DFT results

crystal, case, method, remark, initial-state W 4f core-level shift (CLS) in binding energy due to the defect for a single atom at 3.3 Å from its centre (higher in value of 2 inequivalent sites there) [eV], "O 1s ΔBE due to the defect (initial state, single atom, r = 3.3 Å from the defect centre) [eV]", "O 1s ΔBE due to the defect (initial state, single atom, r = 3.4 Å from the defect centre) [eV]", "O 1s ΔBE due to the defect (initial state, single atom, r = 3.6 Å from the defect centre) [eV]"
monoclinic HfO2(010) sandwiched between W(110) electrodes with 5.6 additional O atoms/nm², "H on O's site (1.8 Å into the monoclinic HfO2(010) from the electrode's outer plane; nearest its centre are H at 0.0 Å, W at 1.9 Å and Hf at 2.1 Å) in a stack", PBEsol on r2SCAN geometries, atoms' shifts narrowly missed their lab check; one small model of the interface; includes a wider rearrangement of the stack, 0.20, 0.03, -0.13, -0.79